| Formula | Symmetry | Case | Method | Remark | Result |
|---|---|---|---|---|---|
| (10-11)-oriented Ti<sub>2</sub>Se<sub>3</sub> surface | R-3c, #167 | t<sub>film</sub> = 10.3 Å | HSE06 hybrid DFT | - | CBM depth below vacuum 4.81 eV |
| (11-20)-oriented MgZn<sub>3</sub>Se<sub>3</sub>Te surface | P3m1, #156 | t<sub>film</sub> = 6.2 Å | r2SCAN meta-GGA | - | ionization potential 5.88 eV |
| YInSe<sub>3</sub> | P3m1, #156 | tellurium-on-selenium substitution (next to 1 In), on 1 of 27 sublattice sites | r2SCAN+D3(BJ) | - | energy of substitution 0.86 eV |
| (110)-oriented FeCo<sub>5</sub> surface | P4/mmm, #123 | t<sub>film</sub> = 5.2 Å | PBEsol+DMFT | - | largest paramagnetic-state d-shell local moment at long times 2.532 μB; largest instantaneous d-shell magnetic moment 2.756 μB |
| ZnP2 | Pna21 | (100) surface, 18.4 Å film | WC | - | CBM depth below vacuum 3.56 eV |
| TiCrC | R3m | - | MACE-MPA-0 (machine-learned potential) | - | volume 11.0 Å³ per atom |
| MgAl<sub>2</sub>Se<sub>4</sub> | P-42m, #111 | neutral antisite aluminum on the magnesium sublattice, 28 atoms/cell | r2SCAN meta-GGA | - | average displacement of first-nearest-neighbor atoms away from the defect site -0.125 angstrom; max. displacement of host atoms 0.133 angstrom |
| YSc<sub>2</sub>N<sub>3</sub> | Pmmn, #59 | hafnium-on-scandium substitution (site 1 of 2), on 1 of 8 sublattice sites | r2SCAN+rVV10 | - | energy of substitution -0.37 eV |
| Sr<sub>3</sub>NbTi<sub>2</sub>O<sub>9</sub> | P-3m1, #164 | nitrogen-on-oxygen substitution (next to 2 Ti), on 1 of 27 sublattice sites | BLYP | doubtful: it includes the strain energy of another functional's geometry | energy of substitution 3.09 eV |
| Mg<sub>2</sub>HfGa<sub>5</sub> | C2/m, #12 | - | r2SCAN meta-GGA | - | cell parameter a 5.684 angstrom; lattice parameter b 5.679 angstrom; c lattice constant 9.040 angstrom |
| NbRh | - | thin (101)-oriented layer, ~11 Å thick | HSE06 hybrid DFT | - | vacuum work function 4.31 eV |
| Zr<sub>4</sub>AuAs | P4/mcc, #124 | scandium-on-zirconium substitution, on 1 of 16 sublattice sites | r2SCAN meta-GGA | - | energy of substitution 0.03 eV |
| Ca3V2O8 | C2/m | Sb substituting for V, 1 in 8 | HSE06 hybrid DFT | - | cell parameter a 10.07 angstrom; lattice parameter b 5.565 angstrom; c lattice constant 6.757 angstrom; mean dopant–neighbour distance over the 4 closest atoms 1.859 angstrom; lattice volume change on a per-atom basis 1.742 % |
| (010)-oriented ordered Cd<sub>0.5</sub>Zn<sub>0.5</sub>S surface | Pmc2<sub>1</sub>, #26 | t<sub>film</sub> = 13.8 Å | r2SCAN meta-GGA | - | specific surface energy 0.47 J/m2 |
| (100)-oriented MoRuAl<sub>4</sub> surface | Cmmm, #65 | t<sub>film</sub> = 6.8 Å | r2SCAN meta-GGA | - | density of states within about 0.2 eV of the Fermi energy 0.716 states/eV per atom |
| Ti<sub>5</sub>TaSb<sub>2</sub> | P-4m2, #115 | neutral titanium-site vacancy (site 2 of 2), 32 atoms per supercell, pure elements as reference | mBEEF | doubtful: it includes the strain energy of another functional's geometry | E<sub>f</sub> 1.63 eV |
| (10-10)-oriented trigonal lithium hexafluorozirconate surface | - | t<sub>film</sub> = 12.9 Å | r2SCAN meta-GGA | - | ionization potential 9.27 eV |
| (001)-oriented MoSn<sub>2</sub>O<sub>6</sub> surface | P4<sub>2</sub>/mnm, #136 | t<sub>film</sub> = 4.9 Å | r2SCAN meta-GGA | - | avg. NN distance r<sub>NN</sub> 1.944 angstrom; slab thickness d between the centres of the outermost atoms 3.115 angstrom; separation of the closest pair of atoms 1.880 angstrom |
| ZnTa2O6 | C2 | - | DFT (PBEsol) | - | ⟨ε<sub>∞</sub>⟩ 4.577; energy at which optical absorption first reaches 10 per micrometre 4.423 eV; R at 589 nm 15.73 %; n(589 nm) 2.315; k (589 nm) 0.000; n(193 nm) 1.981 |
| L12 TiPd3 | Pm-3m | Mn substituting for Ti, 1 in 8 | PET-OMat-S (machine-learned potential) | - | energy of substitution 1.18 eV |
| Au8Ag | I4/mmm | (110) surface, 12.2 Å film | EAM (force field) | - | specific surface energy 1.11 J/m2 |
| Sc<sub>4</sub>CoCu<sub>3</sub> | P4/mmm, #123 | - | SevenNet-l3i5 (machine-learned potential) | - | lowest zone-center optical phonon frequency (negative if imaginary) 51.69 1/cm |
| (100)-oriented chromium monoboride surface | Cmcm, #63 | t<sub>film</sub> = 4.3 Å | DFT-LDA | - | density of states within about 0.2 eV of the Fermi energy 1.064 states/eV per atom |
| (001)-oriented RbSb surface | P2<sub>1</sub>2<sub>1</sub>2<sub>1</sub>, #19 | t<sub>film</sub> = 12.7 Å | DFT (PBEsol) | - | CBM depth below vacuum 1.47 eV |